First-principles data

crystal  symmetry  case  theory  net unpaired spin on all gold atoms combined [electrons]  net unpaired spin on all silicon atoms combined [electrons]  net unpaired spin on all vanadium atoms combined [electrons]
diamond cubic Si  Fd-3m  Au on Si's site next to interstitial vanadium (V, which isn't a vacancy), charge 0, spin 1, about C3v symmetry  hybrid DFT (HSE06)  -0.14  -0.20  2.33